Calculated properties

The reaction SiH3CH3(g) + H* → SiH2CH3* + H2(g) (exchange with a surface group; the molecule's Si atom gives one of its own H atoms to the leaving group, and takes the surface's) at a surface Si atom on H-covered Si(110) (1.25 nm² cell) was studied in HSE06-D3(BJ)//r2SCAN+rVV10 (remark: its k-points omit Γ, so the gap may be too wide), where its lowest unoccupied level of the slab (after the step, with any gaseous product gone, relative to vacuum) equals -2.91 eV.
Within HSE06-D3(BJ)//r2SCAN+rVV10, the etch step (*O)3SiCl + HF(g) → (*O)3SiF + HCl(g) (HF replacing Cl) on α-cristobalite SiO$_{2}$(101) slab terminated by 4.9 single Si–OH groups per nm² of surface (1.63 nm² cell) is found to have a lowest unoccupied level of the slab (after the step, with any gaseous product gone, relative to vacuum) of -1.40 eV.